Simulation summary

Task: estimate the r2SCAN+rVV10 result for CsTlBr4 in P2_12_12_1, orthorhombic.
Answer: shear modulus 5.2 GPa, Young's modulus 13.6 GPa, Poisson ratio 0.31, density 4.95 g/cm³, hydrostatic bulk modulus 11.8 GPa and universal anisotropy index 0.25

Task: estimate the DFT (r2SCAN) result for Sc2TiNiIr2Al3 in Amm2, orthorhombic.
Answer: shear modulus 60.5 GPa, Young's modulus 160 GPa, Poisson ratio 0.32, density 7.72 g/cm³, hydrostatic bulk modulus 147 GPa and universal anisotropy index 1.1

Q: What does r2SCAN+rVV10 give for PuC10O2N2H10Cl4 in P-1, triclinic?
A: The shear modulus is 5.9 GPa, the Young's modulus is 16.2 GPa, the Poisson ratio is 0.36, the density is 2.65 g/cm³, the hydrostatic bulk modulus is 16.6 GPa and the universal anisotropy index is 7.3.

Task: estimate the DFT (r2SCAN) result for ordered TiGe1.5Si0.5 in C222_1, orthorhombic.
Answer: shear modulus 98.6 GPa, Young's modulus 235 GPa, Poisson ratio 0.19, density 6.16 g/cm³, hydrostatic bulk modulus 126 GPa and universal anisotropy index 0.30

Task: estimate the r2SCAN+rVV10 result for C16H24CoKO10 in R3, rhombohedral.
Answer: shear modulus 3.6 GPa, Young's modulus 9.8 GPa, Poisson ratio 0.36, density 1.52 g/cm³, hydrostatic bulk modulus 11.5 GPa and universal anisotropy index 1.3

Q: What does DFT (r2SCAN) give for Sc6ZrAl in Cmmm, orthorhombic?
A: The shear modulus is 25.9 GPa, the Young's modulus is 68.1 GPa, the Poisson ratio is 0.32, the density is 3.46 g/cm³, the hydrostatic bulk modulus is 62.0 GPa and the universal anisotropy index is 4.3.

Task: estimate the DFT (r2SCAN) result for Hf2WIn in P4/mmm, tetragonal.
Answer: shear modulus 67.7 GPa, Young's modulus 175 GPa, Poisson ratio 0.29, density 13.6 g/cm³, hydrostatic bulk modulus 138 GPa and universal anisotropy index 0.44

Q: What does r2SCAN+rVV10 give for AuAsSe4 in P-1?
A: The shear modulus is 8.5 GPa, the Young's modulus is 21.9 GPa, the Poisson ratio is 0.28, the density is 5.60 g/cm³, the hydrostatic bulk modulus is 12.5 GPa and the universal anisotropy index is 6.7.

Task: estimate the DFT (r2SCAN) result for SrLaZnRuO6 in Pc, monoclinic.
Answer: shear modulus 61.8 GPa, Young's modulus 164 GPa, Poisson ratio 0.33, density 6.56 g/cm³, hydrostatic bulk modulus 155 GPa and universal anisotropy index 0.19

Q: What does DFT (r2SCAN) give for La2Mg6Si3 in P-62m?
A: The shear modulus is 43.9 GPa, the Young's modulus is 105 GPa, the Poisson ratio is 0.20, the density is 3.32 g/cm³, the hydrostatic bulk modulus is 57.3 GPa and the universal anisotropy index is 0.02.

Task: estimate the DFT (r2SCAN) result for Ca2GaRhO5 in Cmc2_1, orthorhombic.
Answer: shear modulus 58.3 GPa, Young's modulus 150 GPa, Poisson ratio 0.29, density 5.24 g/cm³, hydrostatic bulk modulus 101 GPa and universal anisotropy index 1.3

Q: What does DFT (r2SCAN) give for YPd3Zn9 in C2/m?
A: The shear modulus is 44.1 GPa, the Young's modulus is 117 GPa, the Poisson ratio is 0.33, the density is 8.18 g/cm³, the hydrostatic bulk modulus is 112 GPa and the universal anisotropy index is 0.64.